VGeO4 in I-4, No. 82, ε_[001] = -1%, uniaxial by HISS -> calculated E_gap 4.01 eV
SrCaAu2Zn in Imm2, No. 44, ε_[001] = -1%, uniaxial by DFT-HSE06 -> calculated E_gap 0.00 eV
Pt2AuZn3 in P4/mmm, No. 123 by DFT-PBEsol -> calculated E_gap 0.00 eV
FePO in P21/c by mTASK -> calculated E_gap 0.17 eV
CaZnAsF in P4/nmm, No. 129 by DFT-PBEsol -> calculated E_gap 1.09 eV
Zn2AlPN4 in I-4, No. 82 by TASK -> calculated E_gap 4.21 eV
MgCdZnS3 in R3m, No. 160, ε_[11-20] = +2%, uniaxial by DFT (LDA) -> calculated E_gap 1.49 eV
ScAuAg in I4mm by LAK -> calculated E_gap 0.00 eV
AgCuAl2 in R3m by HISS -> calculated E_gap 0.00 eV
Cu2CdGeS2Se2 in Fmm2, No. 42, under biaxial strain of -1.2% in the (001) plane by CAM-B3LYP -> calculated E_gap 3.91 eV
Zr3Rh2NiGa3 in P-62m by DFT-HSE06 -> calculated E_gap 0.00 eV
LaS2 in C2/m by DD-RSH-CAM -> calculated E_gap 3.05 eV
CdBe3S3Se in Pmm2, No. 25 by DFT-HSE06 -> calculated E_gap 3.55 eV
Cu2SnGeTe4 in I-42m, No. 121 by EV93 -> calculated E_gap 0.00 eV
RbNaPtC2 in P3m1, No. 156 by DFT-HSE06 -> calculated E_gap 1.33 eV
Sr5CaGeO8 in Immm, No. 71 by r2SCAN+D3(BJ)-ATM -> calculated E_gap 2.19 eV